BaZrF6 (Fm-3m) (-0.75% biaxial strain in the (110) plane) was studied in PBEsol, where its strong-absorption edge at α = 10 × 10⁴ cm⁻¹ equals 7.457 eV, its optical reflectance for 589 nm light equals 3.222 %, its index of refraction at 589 nm equals 1.438, its imaginary part of the refractive index at 589 nm equals 0.000, its index of refraction at 193 nm equals 1.663 and its imaginary part of the refractive index at 193 nm equals 0.000.